When interstitial H in amorphous InGaZnO4 of low density (5.53 g/cm³) (Fermi level at the conduction band minimum, against ½H2) is calculated with DD-PBE0 (remark: a learned potential made the glass; not checked against measurements; some of its traps are shallow in r2SCAN, and may ionise in a larger cell), the σ of the defect formation energy E^f over all sampled sites for q = -1 is 0.38 eV.